Calculated properties

1. Pt4Pd5Ge4 in I4/m: HSE (remark: doubtful: it includes the strain energy of another functional's geometry) formation energy from the elements -0.60 eV atom⁻¹
2. TlCdFBr2 in P21/m, 2D form, layer number N = 1: r2SCAN+rVV10 formation energy from the elements -1.49 eV atom⁻¹
3. Ca2LaZn3 in P4/mmm: HSE (remark: doubtful: it includes the strain energy of another functional's geometry) formation energy from the elements -0.24 eV atom⁻¹
4. BaSr2La4O9 in R3: HSE formation energy from the elements -3.19 eV atom⁻¹
5. InGaS2 in P21/m: GGA-PBEsol formation energy from the elements -0.50 eV atom⁻¹
6. La4Te2SeS in P2/m: SOGGA formation energy from the elements -1.85 eV atom⁻¹
7. CdHg2Te3 in Pmm2: r²SCAN formation energy from the elements -0.32 eV atom⁻¹
8. Lu2Pt in Pnma: HSE (remark: doubtful: it includes the strain energy of another functional's geometry) formation energy from the elements -1.08 eV atom⁻¹
9. calcium triphosphide (CaP3) in C2/m: DFT-LDA (remark: doubtful: it includes the strain energy of another functional's geometry) formation energy from the elements -0.70 eV atom⁻¹
10. In3GaAl4Sb7As in Pm: r²SCAN formation energy from the elements -0.26 eV atom⁻¹
11. Ti2W2CrMoCo10 in Imm2: SevenNet-l3i5 (machine-learned potential) formation energy from the elements -0.18 eV atom⁻¹
12. SnO2 in Fd-3m: GGA-PBEsol formation energy from the elements -1.56 eV atom⁻¹; vs expt.: SnO2 (P42/mnm): formation enthalpy -579 kJ/mol (298 K)
13. SnSiBi2Te6 in P31m: vdW-DF-C09 formation energy from the elements -0.16 eV atom⁻¹
14. AlInGa2O6 in P31: r²SCAN formation energy from the elements -2.20 eV atom⁻¹
15. CaPdAgZn in R3m: DFT-LDA (remark: doubtful: it includes the strain energy of another functional's geometry) formation energy from the elements -0.39 eV atom⁻¹
16. marrite (AgPbAsS3): r²SCAN formation energy from the elements -0.36 eV atom⁻¹
17. Ti3Fe5RuGe3 in Imm2: PET-OMat-S+D3(BJ) (machine-learned potential) formation energy from the elements -0.59 eV atom⁻¹
18. SrAl2Te4 in P4/nbm: BLYP (remark: doubtful: it includes the strain energy of another functional's geometry) formation energy from the elements -0.96 eV atom⁻¹
19. Ba3ZnHgP4 in Cm: vdW-DF-C09 formation energy from the elements -0.92 eV atom⁻¹
20. Bi3SbS6 in Cmc21: HSE formation energy from the elements -0.23 eV atom⁻¹
21. SrPb2Te2Se in C2/m: HSE formation energy from the elements -1.01 eV atom⁻¹
22. Sc7AlN8 in R-3m: GGA-PBEsol formation energy from the elements -1.95 eV atom⁻¹
23. dialuminum triselenide (Al2Se3) in I41md: HSE formation energy from the elements -1.00 eV atom⁻¹; vs expt.: Al2Se3 (phase not stated): formation enthalpy -540 kJ/mol (298 K)
24. MgCd3B8 in P6/mmm: WC (remark: doubtful: it includes the strain energy of another functional's geometry) formation energy from the elements 0.29 eV atom⁻¹